First-principles data

Calculations on the (11-20) surface of Cd3ZnS2Te2 (P3m1) (8.5 Å film) with r2SCAN+SOC (remark: doubtful: it includes the strain energy of another functional's geometry) yield a surface energy of 0.25 J/m². With PBEsol+D3(BJ), we obtain for the (010) surface of Ga3PAs2 (Cc) (5.9 Å film) (remark: doubtful: it includes the strain energy of another functional's geometry) a surface energy of 1.08 J/m². With HSE, we obtain for a (010) slab of Ag2ZnF5 (Cmcm, orthorhombic) (film 10.8 angstroms in thickness) (remark: doubtful: it includes the strain energy of another functional's geometry) a surface energy of 0.16 J/m². Calculations on a (11-20) slab of KLaSSe (R3m, rhombohedral) (film 8.6 angstroms in thickness) with r2SCAN+SOC (remark: doubtful: it includes the strain energy of another functional's geometry) yield a surface energy of 0.66 J/m². With r²SCAN, we obtain for the (100) surface of MgCd2S2Se (Imm2) (10.4 Å film) a surface energy of 0.50 J/m². Calculations on a (010) slab of Hf2ZrIn3 (Cmmm, orthorhombic) (film 13.1 angstroms in thickness) with MACE-MPA-0 (machine-learned potential) yield a surface energy of 1.30 J/m². Calculations on a (001) slab of LiScSi2O6 pyroxene (C2/c, monoclinic) (film 7.5 angstroms in thickness) with GGA-PBEsol yield a surface energy of 1.41 J/m². With r²SCAN, we obtain for a (0001) slab of CmCl3 (P63/m, hexagonal) (film 4.1 angstroms in thickness) a surface energy of 0.11 J/m². Calculations on a (100) slab of BaCuCrAs2 (I-4m2, tetragonal) (film 6.1 angstroms in thickness) with HISS (remark: doubtful: it includes the strain energy of another functional's geometry) yield a surface energy of 0.99 J/m². With DFT-LDA, we obtain for a (010) slab of Bi3SbTe6 (P21/m, monoclinic) (film 8.6 angstroms in thickness) (remark: doubtful: it includes the strain energy of another functional's geometry) a surface energy of 0.34 J/m². With HSE, we obtain for a (110) slab of Y2Cu2Ga (Cmmm, orthorhombic) (film 3.9 angstroms in thickness) (remark: doubtful: it includes the strain energy of another functional's geometry) a surface energy of 1.32 J/m². With HSE12+SOC, we obtain for the (001) surface of MgZrSb (P4/nmm) (14.7 Å film) (remark: doubtful: it includes the strain energy of another functional's geometry) a surface energy of 0.64 J/m². Calculations on a (100) slab of Y4ZnGa3 (Imm2, orthorhombic) (film 4.0 angstroms in thickness) with GGA-PBEsol yield a surface energy of 1.29 J/m². Calculations on the (100) surface of AuCu2SiS4 (I-42m) (10.7 Å film) with MACE-MPA-0 (machine-learned potential) yield a surface energy of 0.34 J/m². With MS-B86bl, we obtain for a (100) slab of InGa4P4Sb (Imm2, orthorhombic) (film 7.9 angstroms in thickness) (remark: doubtful: it includes the strain energy of another functional's geometry) a surface energy of 0.52 J/m². With PET-MAD-S 1.6 (machine-learned potential), we obtain for a (110) slab of Ba5Mg (P4/mmm, tetragonal) (film 12.3 angstroms in thickness) a surface energy of 0.32 J/m². Calculations on a (001) slab of WGe2 (Pnma, orthorhombic) (film 8.5 angstroms in thickness) with PET-OMat-S (machine-learned potential) yield a surface energy of 2.02 J/m². Calculations on a (001) slab of Pt2Ag (P21/m, monoclinic) (film 8.3 angstroms in thickness) with PET-MAD-S 1.6 (machine-learned potential) yield a surface energy of 1.53 J/m². With optB88-vdW, we obtain for a (11-20) slab of Hf2CN4 (P-3m1, trigonal) (film 3.5 angstroms in thickness) a surface energy of 1.43 J/m². Calculations on a (001) slab of RuRh2 (I4/mmm, tetragonal) (film 22.7 angstroms in thickness) with HSE (remark: doubtful: it includes the strain energy of another functional's geometry) yield a surface energy of 2.55 J/m². With HSE, we obtain for a (11-20) slab of BaMg2Au (R3m, rhombohedral) (film 7.2 angstroms in thickness) (remark: doubtful: it includes the strain energy of another functional's geometry) a surface energy of 0.57 J/m². Calculations on a (001) slab of Y2HfO5 (Cmcm, orthorhombic) (film 5.4 angstroms in thickness) with MACE-MPA-0 (machine-learned potential) yield a surface energy of 1.39 J/m². With r2SCAN+SOC, we obtain for a (100) slab of Hf4RuRh3 (I4/mmm, tetragonal) (film 11.3 angstroms in thickness) (remark: doubtful: it includes the strain energy of another functional's geometry) a surface energy of 1.74 J/m². Calculations on a (101) slab of Sc3Co2Zn (P4/mmm, tetragonal) (film 8.9 angstroms in thickness) with GGA-PBEsol yield a surface energy of 2.02 J/m².